| crystal | system | functional | remark | result |
|---|---|---|---|---|
| Pca2_1 Hf0.5Zr0.5O2 (100) slab in vacuum (6 cation layers) | polar axis c, Hf and Zr in alternate planes, 1×2 cell, bare, doped with 2 N for O and 1 O vacancy per 51 Å² cell, dopants in the second cation layer at the face with the lower vacuum level before doping | r²SCAN on r²SCAN+rVV10 geometries | not checked against measurements | solution energy with NH3 consumed and H2O released 3.095 eV per N; vacuum-level step of the doped film minus that of the undoped film (each as the originally higher-level face minus the other) -0.20 eV |
| T-phase (P42/nmc) HfO2 (101) film with 6 layers of metal ions and vacuum on both sides | indexed on a 3.6 × 3.6 × 5.2 Å cell, bare, doped with 1 N for O and 1 F for O per 45 Å² cell, dopants in the second cation layer | one-shot HSE06 on r²SCAN+rVV10 orbitals and geometries | not checked against measurements; includes the doped film's leaving its phase | solution energy (taking up HF and NH3 and giving off H2O) 0.493 eV per N |